{"formula": "Ge2Si13As", "sg": "P1", "case": "near configuration", "xc": "DFT (LDA)", "remark": "doubtful: it includes the strain energy of another functional's geometry", "binding energy E_b of the defect pair (negative for attraction) [eV]": 0.071}
{"formula": "Bi6S11I", "sg": "C2/m", "case": "near configuration", "xc": "r²SCANh", "remark": "doubtful: it includes the strain energy of another functional's geometry", "binding energy E_b of the defect pair (negative for attraction) [eV]": -1.889}
{"formula": "Ti5MoSe8", "sg": "Pm", "case": "intermediate pair", "xc": "SevenNet-0 (machine-learned potential)", "binding energy E_b of the defect pair (negative for attraction) [eV]": 0.065}
{"formula": "Pb6SnPTe6", "sg": "P1", "case": "large pair separation", "xc": "DFT-r2SCAN", "remark": "doubtful", "binding energy E_b of the defect pair (negative for attraction) [eV]": -0.013}
{"formula": "Zr7TiCo4", "sg": "P1", "case": "intermediate pair", "xc": "DFT-HSE06", "remark": "doubtful: it includes the strain energy of another functional's geometry", "binding energy E_b of the defect pair (negative for attraction) [eV]": -0.042}
{"formula": "Al16P10SiAs5", "sg": "P1", "case": "intermediate pair", "xc": "DFT-PBEsol", "remark": "doubtful", "binding energy E_b of the defect pair (negative for attraction) [eV]": -0.121}
{"formula": "Ca2Mg25Sc18Ru9", "sg": "Pm", "case": "large pair separation", "xc": "DFT-HSE06", "remark": "doubtful: it includes the strain energy of another functional's geometry", "binding energy E_b of the defect pair (negative for attraction) [eV]": 0.176}
{"formula": "Hg5BiTe6", "sg": "P1", "case": "large pair separation", "xc": "PET-OMAD-S (machine-learned potential)", "binding energy E_b of the defect pair (negative for attraction) [eV]": -0.272}
{"formula": "Bi8Se5Cl", "sg": "R3m", "case": "middle pair", "xc": "rVV10", "binding energy E_b of the defect pair (negative for attraction) [eV]": 0.375}
{"formula": "Ti8MoSi3C3", "sg": "P1", "case": "near configuration", "xc": "DFT-r2SCAN", "remark": "doubtful: the reference from which the result counts may be unsound", "binding energy E_b of the defect pair (negative for attraction) [eV]": 0.032}
{"formula": "CuAu11Si2", "sg": "Cm", "case": "large pair separation", "xc": "DFT-HSE06", "remark": "doubtful: it includes the strain energy of another functional's geometry", "binding energy E_b of the defect pair (negative for attraction) [eV]": 0.101}
{"formula": "VAu7Cu8", "sg": "Fmmm", "case": "near configuration", "xc": "DFT-r2SCAN", "remark": "doubtful", "binding energy E_b of the defect pair (negative for attraction) [eV]": 0.595}
{"formula": "BaAl4SeS6", "sg": "P1", "case": "far pair", "xc": "DFT-r2SCAN", "remark": "doubtful: the reference from which the result counts may be unsound", "binding energy E_b of the defect pair (negative for attraction) [eV]": -0.031}
{"formula": "V7PbAl4C4", "sg": "P-6m2", "case": "middle pair", "xc": "OFR2", "remark": "doubtful: it includes the strain energy of another functional's geometry", "binding energy E_b of the defect pair (negative for attraction) [eV]": 0.133}
{"formula": "In8MgSe7", "sg": "P3m1", "case": "large pair separation", "xc": "BEEF-vdW", "remark": "doubtful: it includes the strain energy of another functional's geometry", "binding energy E_b of the defect pair (negative for attraction) [eV]": -1.084}
{"formula": "Ba2Sr2Ge2AsSe7", "sg": "P1", "case": "close pair", "xc": "DFT (LDA)", "remark": "doubtful: it includes the strain energy of another functional's geometry", "binding energy E_b of the defect pair (negative for attraction) [eV]": -1.372}
{"formula": "BeAl6P2As5", "sg": "C2", "case": "large pair separation", "xc": "PET-OMAD-S (machine-learned potential)", "binding energy E_b of the defect pair (negative for attraction) [eV]": 0.048}
{"formula": "LiSn7Se8", "sg": "I4/mmm", "case": "large pair separation", "xc": "DFT-r2SCAN", "remark": "doubtful: the k-mesh, or the interpolation on it, may be too coarse", "binding energy E_b of the defect pair (negative for attraction) [eV]": 0.448}
{"formula": "In7NiSe8", "sg": "Cm", "case": "large pair separation", "xc": "optPBE-vdW", "remark": "doubtful: it includes the strain energy of another functional's geometry", "binding energy E_b of the defect pair (negative for attraction) [eV]": -0.104}
{"formula": "LaZr7Si4", "sg": "Immm", "case": "close pair", "xc": "DFT-HSE06", "remark": "doubtful: it includes the strain energy of another functional's geometry", "binding energy E_b of the defect pair (negative for attraction) [eV]": -0.253}
{"formula": "Mo6S7Br", "sg": "P1", "case": "intermediate pair", "xc": "DFT-HSE06", "remark": "doubtful: it includes the strain energy of another functional's geometry", "binding energy E_b of the defect pair (negative for attraction) [eV]": 0.424}
{"formula": "Sc3Ir6Al2Ga19", "sg": "P1", "case": "large pair separation", "xc": "DFT-HSE06", "remark": "doubtful: it includes the strain energy of another functional's geometry", "binding energy E_b of the defect pair (negative for attraction) [eV]": -0.255}
{"formula": "TiCo7Al8", "sg": "Fd-3m", "case": "large pair separation", "xc": "EAM (force field)", "binding energy E_b of the defect pair (negative for attraction) [eV]": 0.100}
{"formula": "Rh4LiSn7", "sg": "C2/m", "case": "close pair", "xc": "MACE-MPA-0 (machine-learned potential)", "binding energy E_b of the defect pair (negative for attraction) [eV]": 0.181}